First-principles data

| Crystal | Symmetry | Case | Functional | Result | experiment |
|---|---|---|---|---|---|
| HfZrGeSi | P4/mmm | - | PBEsol | resistivity times mean free path, ρλ (in the basal plane) 35.58 10⁻¹⁶ Ω m²; resistivity times mean free path, ρλ (along c) 37.47 10⁻¹⁶ Ω m²; Poisson's ratio (Hill average) 0.324; longitudinal speed of sound in a polycrystal 4.847 km/s; transverse speed of sound in a polycrystal 2.471 km/s; elastic Debye temperature 307.9 K | - |
| white tin (tin) | - | external pressure of 4 GPa | PBEsol | phonon-limited resistivity at 300 K 7.3 μΩ cm | Sn (body-centered tetragonal, I41/amd) at ambient pressure: resistivity 11 μΩ cm (293 K) |